First-principles data

Q: What does LDA give for PbMnI4 [R-3m]?
A: The softest optical mode frequency at q = 0 (negative if unstable) is 17.64 cm⁻¹.

Task: estimate the SevenNet-l3i5 (machine-learned potential) result for AlGa5N5Sb [Cm, #8].
Answer: softest optical mode frequency at q = 0 (negative if unstable) 55.44 cm⁻¹

Q: What does EAM (force field) give for Fe3Pd2 [I4/mmm, #139]?
A: The softest optical mode frequency at q = 0 (negative if unstable) is 124.0 cm⁻¹.

Q: What does PBEsol give for MoSi4Ti3 [Pmmm, #47] (-0.75% (010) biaxial strain)?
A: The softest optical mode frequency at q = 0 (negative if unstable) is 55.39 cm⁻¹.